Simulation summary

1. Mo3Se4 in R-3: r²SCAN+rVV10 formation enthalpy -0.59 eV/atom